Task: estimate the PBEsol ΔSCF on r²SCAN+rVV10 geometries result for a surface O atom (bonded to Si, and to C of the adsorbate; 1.8 Å below the adsorbate-free surface's top heavy atom) beside reacted CO (inserted into a surface Si-O bond) on dried amorphous SiO2 substrate with exposed, strained silicon sites and 1.4 × 10¹⁴ free OH groups per cm² (coverage 0.69 per nm²) (remark: its lab check passed, but had no case like this; one small patch, and a learned potential made the glass; the surface is metastable, as it has a lower form; other products may be lower).
Answer: O 1s BE (vs. E_vac of the adsorbate-free surface, one-point calibration to experiment) 538.45 eV and O 1s core-level shift with respect to the substrate line 0.27 eV

Q: What does PBEsol ΔSCF on r²SCAN+rVV10 geometries give for a surface O atom (bonded to H and Al, and to Si of the adsorbate; 0.5 Å below the adsorbate-free surface's top heavy atom) beside intact adsorbed SiBr4 on a-Al2O3 (7.2 OH/nm²) (coverage 0.90 per nm²) (remark: its lab check passed, but had no case like this; one small patch, and a learned potential made the glass; the surface is metastable, as it has a lower form; at best metastable, as a reacted form is lower)?
A: The O 1s BE (vs. E_vac of the adsorbate-free surface, one-point calibration to experiment) is 538.21 eV and the O 1s core-level shift with respect to the substrate line is 2.17 eV.

Q: What does r²SCAN ΔSCF on r²SCAN+rVV10 geometries give for a surface O atom (bonded to H and 2 Hf; donating an H bond to S; 0.1 Å above the adsorbate-free surface's top heavy atom) beside reacted H2S (split into SH (on Hf) and H (on O)) on bare monoclinic-phase HfO2 (001) substrate (coverage 0.95 per nm²) (remark: its lab check passed, but had no case like this; the surface is metastable, as it has a lower form; other products may be lower)?
A: The O 1s BE (vs. E_vac of the adsorbate-free surface, one-point calibration to experiment) is 537.40 eV, the O 1s core-level shift with respect to the substrate line is 1.36 eV, the ΔBE_initial(O 1s) vs. substrate peak is 0.42 eV and the core-hole screening contribution to the O 1s BE shift relative to the substrate signal is 0.94 eV.